First-principles data

1. Co$_6$Ge$_2$C (P4/mmm): r²SCAN ε$_2$ at 3 eV excluding the intraband (Drude) term 15, ε$_2$ at 5 eV excluding the intraband (Drude) term 11
2. Al$_4$PtIrSc$_2$ (Amm2): r²SCAN ε$_2$ at 0.5 eV excluding the intraband (Drude) term 42, ε$_2$ at 0.75 eV excluding the intraband (Drude) term 34, ε$_2$ at 1 eV excluding the intraband (Drude) term 30, ε$_2$ at 1.25 eV excluding the intraband (Drude) term 25, ε$_2$ at 1.5 eV excluding the intraband (Drude) term 27, ε$_2$ at 2 eV excluding the intraband (Drude) term 17
3. Ir$_5$Ru$_3$ (Cmmm): r²SCAN ε$_2$ at 3 eV excluding the intraband (Drude) term 21, ε$_2$ at 5 eV excluding the intraband (Drude) term 6.2
4. AlZn$_6$AgSr$_2$ (C2/m): r²SCAN ε$_2$ at 0.5 eV excluding the intraband (Drude) term 102, ε$_2$ at 0.75 eV excluding the intraband (Drude) term 65, ε$_2$ at 1 eV excluding the intraband (Drude) term 42, ε$_2$ at 1.25 eV excluding the intraband (Drude) term 31, ε$_2$ at 1.5 eV excluding the intraband (Drude) term 24, ε$_2$ at 2 eV excluding the intraband (Drude) term 17
5. HoIr2Si2 (No. 129): r²SCAN ε$_2$ at 0.5 eV excluding the intraband (Drude) term 42, ε$_2$ at 0.75 eV excluding the intraband (Drude) term 32, ε$_2$ at 1 eV excluding the intraband (Drude) term 39, ε$_2$ at 1.25 eV excluding the intraband (Drude) term 28, ε$_2$ at 1.5 eV excluding the intraband (Drude) term 17, ε$_2$ at 2 eV excluding the intraband (Drude) term 16
6. PdNiAs (P4/nmm): r²SCAN ε$_2$ at 3 eV excluding the intraband (Drude) term 13, ε$_2$ at 5 eV excluding the intraband (Drude) term 5.7
7. HfLaGe$_3$ (P6$_3$/mmc): r²SCAN ε$_2$ at 0.5 eV excluding the intraband (Drude) term 38, ε$_2$ at 0.75 eV excluding the intraband (Drude) term 23, ε$_2$ at 1 eV excluding the intraband (Drude) term 25, ε$_2$ at 1.25 eV excluding the intraband (Drude) term 37, ε$_2$ at 1.5 eV excluding the intraband (Drude) term 27, ε$_2$ at 2 eV excluding the intraband (Drude) term 23
8. La2RhAl7 (P-4m2): r²SCAN ε$_2$ at 3 eV excluding the intraband (Drude) term 14, ε$_2$ at 5 eV excluding the intraband (Drude) term 7.6
9. Rh$_3$La$_2$ (Fdd2): r²SCAN ε$_2$ at 0.5 eV excluding the intraband (Drude) term 57, ε$_2$ at 0.75 eV excluding the intraband (Drude) term 48, ε$_2$ at 1 eV excluding the intraband (Drude) term 37, ε$_2$ at 1.25 eV excluding the intraband (Drude) term 34, ε$_2$ at 1.5 eV excluding the intraband (Drude) term 33, ε$_2$ at 2 eV excluding the intraband (Drude) term 26
10. SnRh$_2$Ba (P6$_3$/mmc): r²SCAN ε$_2$ at 3 eV excluding the intraband (Drude) term 11, ε$_2$ at 5 eV excluding the intraband (Drude) term 3.1
11. BaAlGeF (P4/nmm): r²SCAN ε$_2$ at 3 eV excluding the intraband (Drude) term 14, ε$_2$ at 5 eV excluding the intraband (Drude) term 6.7
12. Rh$_3$TiSc$_2$ (P4/mmm): r²SCAN ε$_2$ at 3 eV excluding the intraband (Drude) term 13, ε$_2$ at 5 eV excluding the intraband (Drude) term 13